formula  space group  case  method  remark  result  experimental value
copper  Fm-3m  (111)-oriented surface, slab thickness = 6.2 Å  SevenNet-l3i5 (machine-learned potential)  -  surface energy σ 1.3 J/m^2  Cu (Fm-3m): mean surface energy = 1.67 J/m²
MgScGaO4  R3m  (11-20)-oriented surface, slab thickness = 4.9 Å  HSE06 hybrid DFT  -  EA 2.1 eV  -
Cd6S5Te  P1  -  DFT-LDA  -  theoretical E_gap 0.2 eV  -
Na6HgSb  P-6m2  -  PBE+D3  -  DOS within ~0.4 eV of E_F 0.359 states/eV per atom  -
rock-salt scandium mononitride  Fm-3m  (001)-oriented surface, slab thickness = 11.2 Å  r2SCAN meta-GGA  -  EA 3.3 eV  -
RbKCl2  R-3m  (11-20)-oriented surface, slab thickness = 6.8 Å  PET-OMat-S+D3(BJ) (machine-learned potential)  -  surface energy σ 0.3 J/m^2  -
tantalum(V) oxide  Cmmm  (010)-oriented surface, slab thickness = 19.5 Å  HSE06@PBE  -  ionization potential 6.8 eV  -
Ge5STe4  Cm  -  DFT (PBE)  -  hole effective mass (harmonic mean over directions) 0.257 m_0  -
ScGaN2  P4/mmm  -  DFT (PBE)  -  DOS within ~0.4 eV of E_F 0.030 states/eV per atom  -
scandium aluminate  R3c  -  DFT (PBEsol)  doubtful  average electron effective mass 2.76 m_0  -
Ni2SbPS6  P31m  neutral antimony on the nickel site, 30-atom simulation cell, with respect to the elemental phases  rev-vdW-DF2  -  energy of formation 0.9 eV  -
alpha-quartz silicon dioxide  P3221  -  rSCAN  doubtful: it includes the strain energy of another functional's geometry  heat of formation -3.1 eV atom⁻¹  formation enthalpy = -910.9 kJ/mol (low quartz (α-quartz), 298 K)
CoCuAl2  Pmn21  -  PET-OMat-S (machine-learned potential)  -  incompressibility 138 GPa  -
Ga2Al2SbAs3  R3m  -  PET-MAD-S 1.6 (machine-learned potential)  -  cell volume per atom 24 Å³/atom  -
Ag2CdHgAs2S6  P1  -  r2SCAN+D3(BJ)  -  theoretical E_gap 1.7 eV  -
RbPb2AsBr2  P-6m2  (11-20)-oriented surface, slab thickness = 8.6 Å  DFT-LDA  -  theoretical E_g^dir 0.841 eV  -
Sn2S3Se  Cm  sheet, 2 layers  HSE06 hybrid DFT  -  theoretical E_gap 1.7 eV  -
FeMoSi2  P21  (100) surface, 13.9 Å film  r2SCAN+rVV10  -  magnetic moment 0.5 μ_B/atom  -
Pb2Pd3As  R-3m  neutral palladium on the lead site, 24-atom simulation cell, with respect to the elemental phases  DFT (PBE)  -  energy of formation 0.2 eV  -
AlGaSb2  P-4m2  -  revPBE  -  ω_max(Γ) of the simulation cell 313.8 cm⁻¹; excess enthalpy over a mechanical mixture of F-43m GaSb and F-43m AlSb 3.211 meV per atom  -
W2MoSi6  Immm  (010)-oriented surface, slab thickness = 7.9 Å  WC  doubtful: it includes the strain energy of another functional's geometry  surface energy σ 2.6 J/m^2  -
Pb2TiSnO6  Amm2  -  DFT-LDA  -  theoretical largest gap near E_F 2.153 eV; theoretical energy gap between occupied and unoccupied states 2.153 eV  -
half-Heusler zirconium nickel tin  F-43m  (110)-oriented surface, slab thickness = 4.3 Å  DFT (PBEsol)  -  mean nearest-neighbour distance 2.462 angstrom; film thickness (nucleus to nucleus) 2.471 angstrom; minimum interatomic distance 2.364 angstrom  -
B2 MgAu  -  (110)-oriented surface, slab thickness = 6.9 Å  DFT (PBEsol)  -  surface energy σ 1.0 J/m^2  -